When La₂CoGaSn [P4/mmm] is calculated with r²SCAN, the electrons per atom (filled shells, La 5d) is 2.1, the band centre from the Fermi level (filled shells, La 5d) is -2.29 eV, the electrons per atom (filled shells, La 4f) is 0.2, the band centre from the Fermi level (filled shells, La 4f) is -1.36 eV, the electrons per atom (filled shells, Co 3d) is 8.0 and the band centre from the Fermi level (filled shells, Co 3d) is -1.97 eV.
When CuSbAsO₆ [C2/c] is calculated with r²SCAN, the electron mass (along a) is 3.2 m_e, the electron mass (along b) is 4.3 m_e and the electron mass (along c) is 15 m_e.
When Tl2CeNpO6 [Fm-3m] is calculated with r2SCAN+U, the field gradient Vzz (Tl) is 0.00 ×10²¹ V/m², the field gradient Vzz (O) is 2.54 ×10²¹ V/m², the field gradient's asymmetry (O) is 0.00, the quadrupole coupling size (O) is 1.57 MHz and the highest NQR line (O) is 0.471 MHz.
When RbTmO₂ [R3̄m] is calculated with r²SCAN, the mean Bader basin volume (Rb) is 22.2 Å³, the mean Bader basin volume (Tm) is 12.6 Å³ and the mean Bader basin volume (O) is 15.3 Å³.